Simulation summary

2H-AlN, Al-on-N antisite defect, charge -1, spin 1/2, about Cs symmetry, nucleus: Al with 3 N at 1.89 to 1.90 Å and 1 Al at 2.25 Å, 2.25 Å from the atom with the most spin
functional: PBEsol on HSE06 geometries
quadrupole coupling constant CQ(²⁷Al): -6.82 MHz
N↑ − N↓ in the atom's Voronoi cell: 0.017 electrons